Crystal; Symmetry; System; Theory; E_strain [meV/atom]; Average in-plane stress (tensile positive) [GPa]
tungsten(IV) telluride; R3m; +3% (0001) biaxial strain, out-of-plane dimension fixed; rev-vdW-DF2; 20.32; 4.219
In2GaAlAs3P; Cm; (001) biaxial strain, ε = -1%; DFT (PBEsol); 1.762; -1.156